An In atom (bonded to 6 O; 3.78 Å from the defect) at an O vacancy holding two H (charge 0; as two H on metals; the missing O was bonded to 2 In and 2 Zn; nearest metals In at 2.0 Å, Zn at 2.2 Å, In at 2.3 Å, Zn at 2.5 Å and Zn at 3.5 Å) in low-density amorphous structure of InGaZnO4 at 5.53 grams per cubic centimetre was studied in HSE06 on r²SCAN geometries (remark: such values missed their lab check, which had only other elements; a learned potential made the glass), where its ¹¹⁵In NMR quadrupolar coupling parameter C_Q equals 145 MHz.